Computed values

When YSc<sub>2</sub>AlN<sub>4</sub> in P2/m is calculated with GGA-PBEsol (remark: doubtful: it includes the strain energy of another functional's geometry), the enthalpy of mixing ΔH<sub>mix</sub> from the Cmmm end members YSc<sub>3</sub>N<sub>4</sub> and YAl<sub>3</sub>N<sub>4</sub> is 74.97 meV atom⁻¹.